At the GGA-PBEsol level, a film with its surfaces parallel to the (10-10) planes of CoPt (about 9 Å thick, with Ni for the outermost Pt) shows a work function Φ of 5.20 eV.
At the HSE level, the (10-10) facet of NbMo6 (R-3) (10.2 Å film) shows a work function Φ of 4.26 eV.